Simulation summary

Crystal; Case; Theory; Remark; Result
a-Al2O3/a-InGaZn4O7 stack; "Zn atom (bonded to 3 O at 1.97 to 2.11 Å and 1 N at 2.05 Å; bonded to the added N; 0.4 Å into the amorphous InGaZn4O7 from the interface) at an O vacancy with 2 N in place of 2 O beside it (charge +3; spin moment 1 μB; 0.8 Å into the amorphous Al2O3 from the interface) in a stack"; HSE06 ΔSCF; "atoms' shifts narrowly missed their lab check; one small model of the interface; the mean of any spin-split line; includes a wider rearrangement of the stack; atoms move off their sites"; core-level shift (CLS) of Zn 2p from its mean binding energy inside the pristine (defect-free) amorphous InGaZn4O7 1.09 eV
non-crystalline In–Ga–Zn oxide with [In]:[Ga]:[Zn] = 1:3:6; "Zn atom (neighbours O at 1.89, 1.96, 1.97 and 2.10 Å; nearest metal Zn at 2.88 Å), sample 8, generated by quenching, no defect introduced"; LAK ΔSCF on r²SCAN geometries; "not checked against measurements; a learned potential made the glass"; core-electron binding energy shift ΔCEBE of Zn 2p from the Zn mean in the defect-free film -0.53 eV
non-crystalline In–Ga–Zn oxide with [In]:[Ga]:[Zn] = 2:3:1; "Zn atom (neighbours O at 1.85, 1.92, 1.99 and 2.11 Å; nearest metal Zn at 2.72 Å), sample 6, generated by quenching, no defect introduced"; HSE06 ΔSCF on r²SCAN geometries; "not checked against measurements; a learned potential made the glass"; core-electron binding energy shift ΔCEBE of Zn 2p from the Zn mean in the defect-free film -0.04 eV
amorphous indium zinc oxide with an atomic In:Zn ratio of 1:2; "Zn atom (with a share of the trapped electrons; neighbours O at 1.89, 2.05 and 2.07 Å; nearest metal In at 2.46 Å; 3.06 Å from the defect) at an O vacancy holding one H (charge -1; as H on metal; the missing O was bonded to 3 Zn; nearest metals Zn at 1.7 Å, Zn at 1.7 Å, Zn at 2.8 Å, Zn at 3.1 Å and In at 3.1 Å)"; LAK ΔSCF on r²SCAN geometries; "not checked against measurements; a learned potential made the glass; it may ionize in a larger cell; metals trap two of the electrons, and in HSE06 such forms are almost never as stable as charge +1; includes a lasting rearrangement of the glass; without the cell's charged background, about 0.2 eV higher per unit of positive charge"; core-electron binding energy shift ΔCEBE of Zn 2p from the Zn mean in the defect-free film -0.49 eV
amorphous gallium zinc oxide with an atomic Ga:Zn ratio of 1:2; "Zn atom (neighbours O at 1.85, 1.90 and 1.95 Å; nearest metal Zn at 2.87 Å; 2.6 Å from the defect) at an O vacancy (charge +2; the missing O was bonded to 2 Ga and 2 Zn; nearest metals Zn at 2.1 Å, Ga at 2.2 Å, Ga at 2.5 Å, Zn at 2.6 Å and Zn at 3.1 Å)"; LAK ΔSCF on r²SCAN geometries; "not checked against measurements; a learned potential made the glass; includes a lasting rearrangement of the glass; without the cell's charged background, about 0.2 eV higher per unit of positive charge"; core-electron binding energy shift ΔCEBE of Zn 2p from the Zn mean in the defect-free film 0.65 eV
amorphous gallium zinc oxide with an atomic Ga:Zn ratio of 1:1; "Zn atom (neighbours O at 1.91, 2.00 and 2.05 Å; H at 1.62 Å; nearest metal Zn at 2.82 Å; 1.62 Å from the defect) at an O vacancy holding two H (charge 0; as two H on metals; the missing O was bonded to 2 Ga and 1 Zn; nearest metals Ga at 1.7 Å, Ga at 2.0 Å, Zn at 2.4 Å, Zn at 3.0 Å and Zn at 3.3 Å)"; LAK ΔSCF on r²SCAN geometries; "not checked against measurements; a learned potential made the glass"; core-electron binding energy shift ΔCEBE of Zn 2p from the Zn mean in the defect-free film 0.14 eV
amorphous Ga-Zn oxide (Ga:Zn = 1:5); "Zn atom (with a share of the trapped electrons; neighbours O at 1.99, 2.15 and 2.16 Å; nearest metal Zn at 2.76 Å; 1.79 Å from the defect) at an O vacancy (charge 0; the missing O was bonded to 4 Zn; nearest metals Zn at 1.5 Å, Zn at 1.8 Å, Zn at 1.9 Å, Zn at 2.5 Å and Zn at 3.3 Å)"; LAK ΔSCF on r²SCAN geometries; "not checked against measurements; a learned potential made the glass"; core-electron binding energy shift ΔCEBE of Zn 2p from the Zn mean in the defect-free film 0.51 eV
low-density amorphous InGaZnO4 (4.75 g/cm³); metal atom (of those within 4 Å) whose 1s level changes most at an O vacancy (charge +2); LAK ΔSCF on r²SCAN geometries; "not checked against measurements; a learned potential made the glass; without the cell's charged background, about 0.2 eV higher per unit of positive charge; some sites include a lasting rearrangement of the glass"; "mean Zn 2p core-level binding-energy shift over the 10 sites bonded to 3 O (relative to the Zn mean in the defect-free film) 0.82 eV; mean Zn 2p core-level binding-energy shift over the 4 sites bonded to 4 O (relative to the Zn mean in the defect-free film) 0.12 eV"
amorphous In-Ga-Zn oxide (In:Ga:Zn = 2:1:2); "Zn atom (with a share of the trapped electrons; neighbours O at 1.95, 2.00 and 2.24 Å; nearest metal In at 2.56 Å; 4.37 Å from the defect) at interstitial H (charge -1; as a hydroxyl; nearest metals Zn at 2.4 Å, Zn at 2.5 Å, In at 2.7 Å, In at 2.9 Å and In at 3.0 Å)"; r²SCAN ΔSCF; "not checked against measurements; a learned potential made the glass; it may ionize in a larger cell; metals trap two of the electrons, and in HSE06 such forms are almost never as stable as charge +1; includes a lasting rearrangement of the glass; without the cell's charged background, about 0.2 eV higher per unit of positive charge"; core-electron binding energy shift ΔCEBE of Zn 2p from the Zn mean in the defect-free film -0.05 eV
non-crystalline In–Ga–Zn oxide with [In]:[Ga]:[Zn] = 1:2:1; "Zn atom (neighbours O at 1.85, 1.90 and 2.00 Å; nearest metal Zn at 2.82 Å; 2.08 Å from the defect) at an O vacancy (charge +2; the missing O was bonded to 2 Ga and 1 Zn; nearest metals Zn at 2.1 Å, Ga at 2.3 Å, Ga at 2.9 Å, Ga at 3.0 Å and Zn at 3.7 Å)"; LAK ΔSCF on r²SCAN geometries; "not checked against measurements; a learned potential made the glass; without the cell's charged background, about 0.2 eV higher per unit of positive charge"; core-electron binding energy shift ΔCEBE of Zn 2p from the Zn mean in the defect-free film 0.79 eV
non-crystalline In–Ga–Zn oxide with [In]:[Ga]:[Zn] = 3:2:1; "Zn atom (neighbours O at 2.03, 2.05, 2.07, 2.29 and 2.31 Å; H at 1.69 Å; nearest metal Zn at 2.77 Å; 1.69 Å from the defect) at an O vacancy holding one H (charge -1; as H on metal; the missing O was bonded to 1 In, 2 Ga and 1 Zn; nearest metals Ga at 1.8 Å, In at 1.9 Å, Ga at 2.3 Å, Zn at 2.3 Å and Ga at 3.5 Å)"; LAK ΔSCF on r²SCAN geometries; "not checked against measurements; a learned potential made the glass; metals trap two of the electrons, and in HSE06 such forms are almost never as stable as charge +1; without the cell's charged background, about 0.2 eV higher per unit of positive charge"; core-electron binding energy shift ΔCEBE of Zn 2p from the Zn mean in the defect-free film -0.12 eV
zinc-blende ZnSe; hydrogen interstitial complexed with the selenium vacancy, charge +1, atom: Zn with 3 Se at 2.37 Å, 3.0 Å from the defect; HSE06 ΔSCF on r²SCAN geometries; such values missed their lab check, which had only other elements; EB(Zn 2p) − EB(Zn 2p, perfect crystal) 0.94 eV